DFT results

- pristine (010) facet of β-phase Ga$_{2}$O$_{3}$, surface O atom (bonded to 2 Ga, and to Mo of the adsorbate; 0.2 Å below the adsorbate-free surface's top heavy atom) beside reacted MoF6 (split into F4Mo (on Ga and O) and 2 × F (on Ga)), adsorption density 0.73 nm⁻²: r2SCAN ΔSCF on r2SCAN+rVV10 geometries (remark: its lab check passed, but had no case like this; the surface is metastable, as it has a lower form; other products may be lower) initial-state part of BE(O 1s) − BE(substrate O 1s) 1.81 eV
- (101) surface of α-cristobalite SiO$_{2}$ with a single-silanol density of 4.9 nm⁻², O atom (in C5H5FeO3; bonded to 2 O) of the adsorbed product of the step O-Fe(C5H5)* + O3 → O-Fe(C5H5O3)* (earlier: FeCp2 binds at O-H and loses Cp as CpH), adsorption density 0.61 nm⁻²: r2SCAN ΔSCF on r2SCAN+rVV10 geometries (remark: its lab check passed, but had no case like this; the product may have lower forms) initial-state part of BE(O 1s) − BE(substrate O 1s) 2.74 eV